the study of doping limits (r2SCAN+rVV10, against HSE06's band edges) gives AsBiSe3 (space group No. 160) an n-type Fermi-level pinning position below the conduction band edge of 0.37 eV and a p-type Fermi-level pinning energy above the valence-band maximum of 0.26 eV.

r2SCAN meta-GGA predicts that AgInSe3Zn (space group No. 8) has a calculated minimum direct band gap of 0.40 eV.

r2SCANh gives Bi7O28Si8Y (space group No. 5) a net spin moment of 0.00 μB per atom.

r2SCAN meta-GGA predicts that W5N6 (space group P63/mcm) has a V/N of 10.5 Å³/atom.